Computed values

Ga2Te3 in Cc, temperature: 600 by r2SCAN+rVV10 => lattice thermal conductivity along c at 600 K by the Boltzmann equation in r2SCAN 1.74 W/(m K)
rhombohedral Al4 As4 Cd1 Se1 in #160, temperature: 600 by r2SCAN+rVV10 => lattice thermal conductivity along c at 600 K by the Boltzmann equation in r2SCAN 2.30 W/(m K)